Crystal; Symmetry; Case; Functional; Result
Na6ZnAl2; C2/m; -; DFT (PBE); avg. NN distance (Al) 2.481 Å
Ga2AlBN2As2; Pm; m/n superlattice, m = 1, n = 1; DFT (PBEsol); "avg. NN distance (Al) 1.862 Å; avg. NN distance (B) 1.564 Å"
Al2Ga2N2PAs; P1; m/n superlattice, m = 2, n = 2; DFT (PBEsol); avg. NN distance (Al) 1.950 Å